Calculated properties

Task: estimate the HISS result for CdZn2Ga [P4/mmm] (on the lattice of AuZn2Ga).
Answer: calculated electronic band gap 0.00 eV

Task: estimate the rev-vdW-DF2 result for In₂S₂Se [Immm] (on the lattice of Sc2S2Se) (remark: doubtful: the gap is so narrow that the bands may be crossed or inverted).
Answer: calculated electronic band gap 0.09 eV

Task: estimate the DD-RSH-CAM result for ZnCdHfO₄ [Amm2].
Answer: calculated electronic band gap 4.45 eV

Task: estimate the B3LYP result for CuAgSiSe₃ [P2₁].
Answer: calculated electronic band gap 1.73 eV

Q: What does LDA give for Li₂BeSnTe₄ [I-4]?
A: The calculated electronic band gap is 0.99 eV.

Task: estimate the HSE06 result for RbAu [P-6m2].
Answer: calculated electronic band gap 2.23 eV

When unstrained CoGe2 (phase not stated) is measured, the band gap is 0 eV (metallic, no gap).
Task: estimate the MN12-SX result for CoGe₂ [Cmce] (+3% biaxial strain in the (100) plane).
Answer: calculated electronic band gap 0.00 eV

In experiments on NbS2 (phase not stated), the band gap is 0 eV (a metal, no gap).
Q: What does LDA give for NbS₂ [Cm]?
A: The calculated electronic band gap is 0.00 eV.

Task: estimate the HISS result for Lu3Sb2S [P-3m1] (on the lattice of Sc3Sb2S).
Answer: calculated electronic band gap 0.00 eV

Task: estimate the WC result for AgPdAl₂ [Fm-3m].
Answer: calculated electronic band gap 0.00 eV

Task: estimate the DD-RSH-CAM+SOC result for Cs₅HBr₂F₂ [C2/m].
Answer: calculated electronic band gap 6.11 eV

Task: estimate the PBEsol result for RbTlCuAuI₄ [C2].
Answer: calculated electronic band gap 2.20 eV

In experiments on unstrained TaSe2 (phase not stated), the band gap is 0 eV (a metal, no gap).
Q: What does rVV10 give for 1T-TaSe₂ (-2% uniaxial strain along [1-100])?
A: The calculated electronic band gap is 0.00 eV.

Q: What does RS-DDH+SOC give for Pb₂Sn₂HgS₅ [Cm] (+1.5% biaxial strain in the (010) plane, other dimensions held)?
A: The calculated electronic band gap is 0.86 eV.

Task: estimate the evGW@r2SCAN result for RbK3Zn2As2H2 [Pm] (-3.6% uniaxial strain along [001], other dimensions held).
Answer: calculated electronic band gap 3.27 eV

Task: estimate the HSEsol result for TaNiAl [Imma].
Answer: calculated electronic band gap 0.00 eV

Task: estimate the rVV10 result for VHf2S2Se4 [C2] (on the lattice of SnHf2S2Se4).
Answer: calculated electronic band gap 0.00 eV

Task: estimate the DD-RSH-CAM result for BaZnO₂ [Cmcm].
Answer: calculated electronic band gap 5.08 eV

Task: estimate the OFR2 result for BaPb₂F₆ [Immm].
Answer: calculated electronic band gap 4.47 eV

Task: estimate the HSE06 result for BaAg3Si [I4mm].
Answer: calculated electronic band gap 0.00 eV

Q: What does HSE06 give for Ga5N2P3 [R3m]?
A: The calculated electronic band gap is 0.00 eV.

Task: estimate the revPBE0 result for ZnCd₃Se₂Te₂ [Cmm2].
Answer: calculated electronic band gap 2.13 eV

Task: estimate the GW (G0W0 from HSE06) result for SrTeO₄ [R-3m].
Answer: calculated electronic band gap 1.76 eV

Q: What does HISS+SOC give for BaPtSb₂ [P2/m]?
A: The calculated electronic band gap is 0.00 eV.

Task: estimate the HSE06 result for BaSrCoNiO₆ [F-43m] (remark: doubtful).
Answer: calculated electronic band gap 0.62 eV

Q: What does DD-RSH-CAM give for Na₂SrOsO₆ [Fm-3m]?
A: The calculated electronic band gap is 2.59 eV.

Task: estimate the PBEsol result for Cs5H3F2 [C2/m] (+2.4% biaxial strain in the (001) plane).
Answer: calculated electronic band gap 2.74 eV

Task: estimate the AM05 result for RbYLuF₇ [Amm2].
Answer: calculated electronic band gap 6.39 eV

Experiment gives unstrained PtAl2 (Fm-3m) a band gap of 0 eV (a metal, no gap).
Task: estimate the HSE06 result for fluorite-type PtAl₂ (-3.6% uniaxial strain along [001]).
Answer: calculated electronic band gap 0.00 eV

Task: estimate the PBEsol result for IrNi2MgB [P4/mmm] (on the lattice of IrNi2InB).
Answer: calculated electronic band gap 0.00 eV

Measurements on La2Ti2O7 (P21) find an optical gap of 4.0 eV.
Task: estimate the HSE06 result for La₂Ti₂O₇ [C2/m].
Answer: calculated electronic band gap 5.78 eV

Q: What does optPBE-vdW give for TaVN₂ [Pmm2]?
A: The calculated electronic band gap is 0.00 eV.